Computed values

We ran r²SCAN with semicore states on a Ga atom (bonded to 4 O at 1.78 to 1.90 Å) in a-GaZnO (Ga:Zn = 5:1) (quenched structure 1, no defects) (remark: such values missed their lab check; a learned potential made the glass; the sign means little, as η is near 1) and found that its quadrupole interaction constant C_Q of the ⁷¹Ga nucleus is -17.6 MHz.
We ran rev-vdW-DF2 on the reaction CH2CC* → CHCC* + H* on Si-terminated TaSi2(10-12) and found that its breaking C-H bond distance at the TS is 1.64 angstrom, its imaginary frequency of the transition state (magnitude, rigid slab) is 975 cm-1, its transition-state net Bader charge of the adsorbate is -2.99 e and its zero-point vibrational energy correction to the forward reaction barrier is -0.14 eV.
When polar orthorhombic (Pca21) Hf0.5Zr0.5O2 with Lu on 6.25% of the cation sites and compensating vacancies on 1.56% of the O sites ((111) film at +2% biaxial strain, one quasi-random Hf15Zr15Lu2O63 cell, single domain, axis 1 the long one and 3 along the polarization as counted from fluorite) is calculated with LDA (remark: not checked against measurements), the piezoelectric coefficient e33 is -1.17 C/m2, the piezoelectric coefficient e31 is -1.33 C/m2, the piezoelectric coefficient e32 is -1.50 C/m2, the piezoelectric coefficient e15 is -0.15 C/m2 and the piezoelectric coefficient e24 is 0.82 C/m2.
When the gas-phase dissociative ionization e⁻ + SiF3(dmp) → SiF3 + dmp⁺ (rearranged) + 2 e⁻ (dmp: 3-dimethylaminopropyl) is calculated with ωB97M-V//ωB97X-D3(BJ) (remark: not checked against measurements), the minimum energy thermochemically required for the reaction at 0 K is 9.43 eV.
We ran PBE0-D3(BJ)//ωB97X-D3(BJ) on the gas-phase ion-pair formation e⁻ + Ru(CO)3(NMe3) → Ru(CO)3⁻ + NMe3⁺ + e⁻ (remark: not checked against measurements) and found that its minimum energy thermochemically required for the reaction at 0 K is 7.31 eV.
We ran GGA-PBEsol on interstitial Ni in NiAl [Pm-3m] (remark: not checked against measurements) and found that its effective defect formation energy in the stoichiometric compound at 300 °C is 3.88 eV.
We ran r²SCAN+rVV10 on the band of the N-C stretch of CH3 bonded to N (mixed with the C-C stretch of CH3 bonded to C; 3 modes per cell) at the reacting site after the step Si-H* + Hf(NEtMe)4 → Si-Hf(NEtMe)3* + HNEtMe on Si(111) slab with a single H atom adsorbed on every top-layer atom (computational cell 1.2 nm² in area) (remark: the product may have lower forms) and found that its harmonic vibrational frequency (intensity-weighted average) is 985 cm-1 and its harmonic frequency of the deuterated isotopologue (D replacing H) is 833 cm-1.
When tetragonal (P42/nmc) HfO2 with La on 6.25% of the cation sites and Ta on 6.25% of the cation sites (clamped to the polar phase's (001) plane at 0% biaxial strain, in its own lowest orientation, one quasi-random Hf28La2Ta2O64 cell) is calculated with r²SCAN+rVV10 (remark: not checked against measurements; the tetragonal cell is distorted, and is tetragonal only on average), the ⟨ε∞⟩ is 4.74.
When the aqueous protolytic equilibrium [In(OH)(H2O)5]²⁺ ⇄ [In(OH)2(H2O)4]⁺ + H⁺ is calculated with DLPNO-CCSD(T)/CBS//B3LYP-D4 plus ωB97M-V/SMD solvation with no outer waters and a literature proton hydration energy (remark: the same calculation in ωB97M-V/SMD missed its lab check; the method's mean absolute error on like measurements is 4.4 log units), the ionisation constant pKa at 25 °C is 2.1.
We ran a mean-field microkinetic model on optB88-vdW//rev-vdW-DF2 (worse than guessing on published processes) on thermal atomic layer deposition of rhodium from [Rh(acac)(cod)] and N2H4 on the Rh(111) surface (doses: 10 Pa for 2 s then 100 Pa for 10 s, with 5 s purges, acac: acetylacetonate, cod: 1,5-cyclooctadiene) (remark: this model missed its lab check; the model has no sink for the precursor's carbon, so any that stays limits growth; no growth of Rh, with solid C favoured; that may be false, as this functional puts deposition too far uphill) and found that its net Rh growth per cycle at 200 °C is 0.00 atoms/nm² and its net Rh growth per cycle at 300 °C is 0.00 atoms/nm².
We ran ωB97M-V//ωB97X-D3(BJ) on gaseous SiO(OH) (name: hydroxooxosilicon) and found that its Si(3s) character of the hole left by vertical ionisation is 36 %, its O(2p) character of the hole left by vertical ionisation is 33 %, its Si(3p) character of the hole left by vertical ionisation is 20 %, its fraction of the vertically ionized orbital outside the occupied free-atom shells is 5 % and its r_rms (ionized orbital, vertical ionization) is 1.6 angstrom.
We ran ωB97M-V without VV10//ωB97X-D3(BJ) on gaseous Ru(allyl)2(cod) (name: bis(allyl)(1,5-cyclooctadiene)ruthenium) and found that its permanent electric dipole moment is 0.19 D.